{"formula": "α-cristobalite SiO2(101) with 4.9 single silanols per nm²", "case": "band of the antisymmetric Si-Cl stretch of Cl bonded to Si (3 modes per cell) at the reacting site after the step O-SiMe3* + Si2Cl6 → O-Si(SiCl3)Cl2* + SiMe3Cl (earlier: SiMe3(NMe2) binds at O-H and loses NMe2 as HNMe2; SiCl3 = trichlorosilyl), 1.6 nm² cell", "xc": "PBEsol", "remark": "not checked against measurements; the product may have lower forms", "infrared intensity (per cell, field normal to the surface) [km/mol]": 69}